We ran Boltzmann equation in r2SCAN+rVV10 on RbNaCdSe2 [I-4m2] (temperature: 300) and found that its κl,avg (300 K, phonon BTE, r2SCAN) is 1.05 W/(m·K), its lattice thermal conductivity along the least conductive direction at room temperature (BTE, r2SCAN) is 0.66 W/(m·K), its max/min LTC anisotropy at room temperature (DFT-r2SCAN + BTE) is 1.89, its r2SCAN BTE mode-averaged phonon linewidth normalized by frequency at room temperature is 3.1 % and its off-diagonal fraction κOD/κL at room temperature (BTE, r2SCAN) is 6 %.